DFT results

NaVO2(IO3)2·H2O [P21] was studied in r²SCAN+rVV10, where its average net Bader charge per Na atom equals 0.90 e, its average net Bader charge per V atom equals 2.25 e, its average net Bader charge per H atom equals 0.63 e, its average net Bader charge per I atom equals 2.74 e and its average net Bader charge per O atom equals -1.10 e. Within r2SCAN, Ca2Zn4InGa3 [#115] is found to have a DOS at EF of 0.33 per eV per atom. MgB9N [#166] was studied in GW (G0W0@r²SCAN), where its computed electronic band gap equals 2.67 eV. Within r2SCAN, CuAg2Zn3 [#12] is found to have a Vzz at the Cu nucleus of 0.67 ×10²¹ V/m², a (Vxx − Vyy)/Vzz at the Cu site of 0.04, a magnitude of e²qQ/h at the Cu site of 3.54 MHz and a highest NQR transition frequency for Cu of 1.77 MHz.